{"formula": "RbNa2SbSeS3", "sg": "Cm", "xc": "r²SCAN", "average distance from the Rb site to its 18 nearest neighbors [Å]": 3.946}